Calculated properties

When InTaO4 (space group P-4m2) is calculated with PBE (remark: doubtful: it includes the strain energy of another functional's geometry), the formation energy is -2.21 eV/atom.
When Al3PAs2 (space group Cmc21) is calculated with PET-MAD-S 1.6 (machine-learned potential), the formation energy is -0.65 eV/atom.
When tetragonal GST-124 (space group I4̄m2, no. 119) is calculated with PET-OMAD-S (machine-learned potential) (remark: doubtful: it includes the strain energy of another functional's geometry), the formation energy is 0.00 eV/atom. In experiments on GeSb2Te4 (phase not stated), the formation enthalpy is -92 kJ/mol.
We ran revTPSS on AlB5N6 (space group P-62m) (remark: doubtful: it includes the strain energy of another functional's geometry) and found that its formation energy is -1.00 eV/atom.
When trigonal Hf₄S₇Se (space group P3m1, no. 156) is calculated with SevenNet-l3i5+D3(BJ) (machine-learned potential), the formation energy is -1.66 eV/atom.
When GeTiO4 (space group P312) is calculated with PBEsol, the formation energy is -2.36 eV/atom.
We ran PET-MAD-S 1.6 (machine-learned potential) on Zn3SeTe2 (space group P-3m1) and found that its formation energy is -0.33 eV/atom.
When monoclinic TiTaWN₃ (space group Pm, no. 6) is calculated with MACE-MPA-0 (machine-learned potential), the formation energy is -0.97 eV/atom.
When trigonal Ge₅C₃ (space group P3m1, no. 156) is calculated with RPBE (remark: doubtful: it includes the strain energy of another functional's geometry), the formation energy is 0.57 eV/atom.
When orthorhombic Gd₂ZnP₃ (space group Pnma, no. 62) is calculated with PBE+U, the formation energy is -0.99 eV/atom.
When orthorhombic TiWAl₂ (space group Cmmm, no. 65) is calculated with LDA, the formation energy is -0.22 eV/atom.
We ran r²SCAN on orthorhombic Mo₃C₂ (space group Pnma, no. 62) (remark: doubtful: it includes the strain energy of another functional's geometry) and found that its formation energy is -0.06 eV/atom. When Mo3C2 (phase not stated) is measured, the formation enthalpy is -64 kJ/mol, or -0.133 eV/atom.
We ran PET-MAD-S 1.6 (machine-learned potential) on trigonal Mg₂Cd₂HgSe₅ (space group P3m1, no. 156) and found that its formation energy is -0.94 eV/atom.
When hexagonal CoNbSe₄ (space group P6̄m2, no. 187) is calculated with rev-vdW-DF2, the formation energy is -0.54 eV/atom.
When rhombohedral Zn₃Ga₂O₆ (space group R3m, no. 160) is calculated with SevenNet-l3i5 (machine-learned potential), the formation energy is -1.60 eV/atom.
When NaAuC2N2 (space group R-3) is calculated with r²SCAN, the formation energy is -0.16 eV/atom.
We ran LDA on orthorhombic Pb₄SSe₃ (space group Pmm2, no. 25) (started as Pm) (remark: doubtful: it includes the strain energy of another functional's geometry) and found that its formation energy is -0.52 eV/atom.
When monoclinic InAuP₂O₆ (space group C2, no. 5) is calculated with MACE-MPA-0+D3(BJ) (machine-learned potential), the formation energy is -1.55 eV/atom.
We ran PET-OMat-S (machine-learned potential) on trigonal InAl₂Sb₃ (space group P3m1, no. 156) and found that its formation energy is -0.12 eV/atom.
We ran WC on orthorhombic W₂AgPt (space group Pmm2, no. 25) (remark: doubtful: it includes the strain energy of another functional's geometry) and found that its formation energy is 0.21 eV/atom.
We ran PBEsol on trigonal SiGe₇ (space group P3m1, no. 156) and found that its formation energy is 0.01 eV/atom.
When orthorhombic Nb₃WSe₈ (space group Imm2, no. 44) is calculated with PBE (remark: doubtful: it includes the strain energy of another functional's geometry), the formation energy is -0.79 eV/atom.
When rhombohedral MgZnO₂ (space group R3̄m, no. 166) is calculated with PBEsol (remark: doubtful: it includes the strain energy of another functional's geometry), the formation energy is -2.17 eV/atom.
When tetragonal MnPt₆Ni₅ (space group P4/mmm, no. 123) is calculated with vdW-DF-cx (remark: doubtful: it includes the strain energy of another functional's geometry), the formation energy is -0.09 eV/atom.
When trigonal PbSi₂C₃ (space group P3m1, no. 156) is calculated with MACE-MPA-0+D3(BJ) (machine-learned potential), the formation energy is 0.42 eV/atom.
When SiGe (space group P63/mmc) is calculated with r²SCAN (remark: doubtful: it includes the strain energy of another functional's geometry), the formation energy is 0.47 eV/atom.
We ran PW91 on rock-salt lead(II) telluride (space group Fm3̄m, no. 225) and found that its formation energy is -0.41 eV/atom. In the lab, it shows a formation enthalpy of -69.5 kJ/mol.
We ran PBEsol on rhombohedral YSc₆N₇ (space group R3̄m, no. 166) and found that its formation energy is -2.04 eV/atom.
We ran r²SCAN on CoNi3Ge2Si2 (space group Pmm2) and found that its formation energy is -0.23 eV/atom.
We ran PBE+U on tetragonal Cs₃RbV₂F₁₂ (space group P4̄m2, no. 115) and found that its formation energy is -3.19 eV/atom.
We ran PBEsol on orthorhombic Mg₄SSeTe₂ (space group Amm2, no. 38) and found that its formation energy is -1.03 eV/atom.
When tetragonal SrCo₃P (space group P4/nmm, no. 129) is calculated with PBE, the formation energy is -0.20 eV/atom.